{"compound": "IGZO", "space_group": "R3m, No. 160", "system": "Co(In) defect, ordered crystal model, 1E20/cm3 uncharged defects, 300 K, relaxation-time approx.", "method": "HSE06 (partly with r2SCAN force constants) + T-matrix and Boltzmann transport", "remark": "the same calculation in r2SCAN missed its lab check; the real, disordered material conducts heat much less well", "phonon MFP at 50% thermal conductivity accumulation [nm]": 160}